Simulation summary

We ran SevenNet-l3i5 (machine-learned potential) on LaIrBiO6 (P-31c) and found that its bulk modulus B is 95 GPa. When rhombohedral In₂Al₅As₆Sb (R3m, rhombohedral) is calculated with PET-MAD-S 1.6 (machine-learned potential), the bulk modulus B is 62 GPa. We ran HSE06 on cubic RuPdAs (F-43m, cubic) and found that its bulk modulus B is 205 GPa. We ran PET-MAD-S 1.6 (machine-learned potential) on monoclinic CaK₂I₄ (C2/m, monoclinic) and found that its bulk modulus B is 12 GPa. We ran PBEsol on orthorhombic EuPtAl₂ (Cmcm, orthorhombic) and found that its bulk modulus B is 69 GPa. We ran PET-MAD-S 1.6 (machine-learned potential) on rhombohedral InGa₃BAs₅ (R3m, rhombohedral) and found that its bulk modulus B is 69 GPa. We ran PET-OMAD-S (machine-learned potential) on ZnHg4SeTe4 (Imm2) and found that its bulk modulus B is 44 GPa. When triclinic CaCdMg₄Cu₄ (P-1, triclinic) is calculated with PET-OMat-S (machine-learned potential), the bulk modulus B is 51 GPa.